First-principles data

RPBE run on TlSe-type In0.5Ga0.5Te, (321)-oriented surface finished: surface energy = 0.07 J/m2
LDA run on hexagonal Er3CuAl3Si2 (P-62m, hexagonal), (21-31)-oriented surface finished: surface energy = 1.61 J/m2
r²SCAN run on rhombohedral NaNbO3 (R3c, rhombohedral), (02-21)-oriented surface finished: surface energy = 1.05 J/m2
r²SCAN run on Ti3GeC2 MAX phase, (0001)-oriented surface finished: surface energy = 2.60 J/m2
r2SCAN+rVV10 run on Al2SiTe (I-42d), (110) surface finished: surface energy = 0.84 J/m2
r²SCAN run on B1 KI, (311)-oriented surface finished: surface energy = 0.21 J/m2 [lab value: KI (Fm-3m): surface energy = 0.139 J/m² ((001) face, extrapolated to 0 K, cleavage or contact angle)]
r²SCAN run on tetragonal Ta3Ni4 (I4/mmm, tetragonal), (112)-oriented surface, no spin finished: surface energy = 2.69 J/m2
optB86b-vdW run on monoclinic TiTe3 (P2_1/m, monoclinic), (101)-oriented surface finished: surface energy = 0.30 J/m2
r2SCAN+rVV10 run on orthorhombic Sr3Ni2Al9 (Immm, orthorhombic), (010)-oriented surface, no spin finished: surface energy = 0.96 J/m2
r²SCAN run on Nb5InC2 (Immm), (011) surface finished: surface energy = 2.03 J/m2
r2SCAN+rVV10 run on monoclinic Hf2TiO6 (P2_1/c, monoclinic), (31-1)-oriented surface finished: surface energy = 1.33 J/m2
r²SCAN run on triclinic BiZrO4 (P-1, triclinic), (01-1)-oriented surface finished: surface energy = 0.69 J/m2